Simulation summary

crystal; symmetry; case; theory; remark; result
ZnO (zinc(II) oxide); F-43m, No. 216; -4.5% (110) biaxial strain; PET-OMat-S (machine-learned potential); -; "elastic strain energy 31.17 meV atom⁻¹; direction-averaged in-plane stress σ_ip (positive for tension) -8.836 GPa"
GeSi5N8; I-4, No. 82; +1.5% (001) biaxial strain; SevenNet-l3i5 (machine-learned potential); -; "elastic strain energy 4.844 meV atom⁻¹; direction-averaged in-plane stress σ_ip (positive for tension) 5.152 GPa"
Ba2ZrTiO6; P4/mmm; +2% biaxial strain in the (110) plane, other dimensions held; PBE; doubtful; elastic strain energy 11.87 meV atom⁻¹
CdHgS2; P-4m2, No. 115; uniaxial strain ε = +1% along [110]; Stillinger-Weber (force field); -; "elastic strain energy 0.531 meV atom⁻¹; uniaxial stress σ (positive in tension) 0.685 GPa"